DFT results

In5Sn (space group R32), (10-10) surface, 8.2 Å film
functional: HSEsol
theoretical band gap Eg: 0.00 eV

Hf4Zr3C3N4 (space group Cm, monoclinic)
functional: r²SCAN
electronic density of states near the Fermi level (within about 0.4 eV): 0.234 states/eV per atom

Mg5YAg6 (space group P2/m), (001) surface, 7.1 Å film
functional: r²SCAN
remark: doubtful
electronic density of states near the Fermi level (within about 0.2 eV): 0.557 states/eV per atom

AlInGa6Te6Se2 (space group Cm, monoclinic)
functional: OFR2
electron band mass: 0.34 mₑ

skutterudite rhodium triarsenide, Ru dopant on a Rh site (Ru_Rh), 1/8 substitution
functional: mBEEF
remark: doubtful: it includes the strain energy of another functional's geometry
substitution energy: 0.78 eV

Fe3N2(001) (space group Pnma, orthorhombic), 16.5 Å slab
functional: GGA-PBEsol
net magnetization: 1.04 Bohr magnetons per atom

Mn3Fe2Co (space group Cmm2, orthorhombic)
functional: MACE-MPA-0 (machine-learned potential)
G_Hill: 74.42 GPa
Young's modulus (Voigt–Reuss–Hill average): 181.6 GPa
ν (Hill average): 0.220
longitudinal sound speed in the polycrystalline material: 4.955 km/s
aggregate shear-wave velocity VS: 2.968 km/s
elastic-constant Debye temperature TD: 439.8 K

BaPb2S3 (space group P-3m1, trigonal), P dopant on a S site (P_S) (next to 3 Ba and 3 Pb), 3.7% P-doped
functional: HSE
theoretical widest band gap in the vicinity of the Fermi level: 1.601 eV
theoretical energy gap between occupied and unoccupied states: 0.000 eV